DFT results

bare amorphous InGaZnO4, surface Zn atom (bonded to 3 O, and to Cl of the adsorbate; 1.7 Å below the adsorbate-free surface's top heavy atom) beside reacted Si2Cl6 (split into Cl5Si2 (on O and Zn) and Cl (on Ga)), coverage 0.86 per nm² by HSE06 ΔSCF on r2SCAN+rVV10 geometries (remark: its lab check passed, but had no case like this; one small patch, and a learned potential made the glass; its calibration, in a metal, may not carry over; other products may be lower) -> Zn 2p3/2 binding energy (referenced to the vacuum level of the adsorbate-free surface, calibrated to one measured line) 1027.81 eV